Simulation summary

With r2SCAN+rVV10, we obtain for a slab model of the antipolar orthorhombic Pbca HfO2 (211) surface (free-standing, 5 cation layers) (indexed with a = 10.0 Å, b = 5.2 Å, c = 5.0 Å, coverage of 8 H2O per 89 Å² on each surface) (remark: not checked against measurements; some molecules are loosely bound and turn easily; sensitive to the arrangement of H) a magnitude of the vacuum-level step across the film of 0.01 eV.
With LDA on r2SCAN+rVV10 geometries, we obtain for a freestanding anatase-phase (I41/amd) TiO2 nanosheet with (112) faces and 6 cation layers (after adsorption of 1 H2O per 29 Å² on each of the two surfaces) (remark: not checked against measurements; sensitive to the arrangement of H) a magnitude of the vacuum-level step across the film of 0.00 eV.